BHF adsorbed on Rh(100) / RPBE//rev-vdW-DF2 (remark: the same calculation in rev-vdW-DF2 missed its lab check; some starts fell apart, so it may be short-lived) / formation energy (against BH3(g), HF(g) and H2(g)): -1.86 eV
H interstitial near the nitrided SiO2–4H-SiC(11-20) interface, 1.4 Å into the amorphous SiO2 from interface 1, bonded to 1 N at charge +1, bonded to 1 Si at charge -1, Fermi level at the VBM of 4H-SiC, against H2 molecules / HISS (remark: one site in one model; the H stays a proton, with its electrons on the stack's own atoms; not checked against measurements) / formation energy (charge 0): 2.09 eV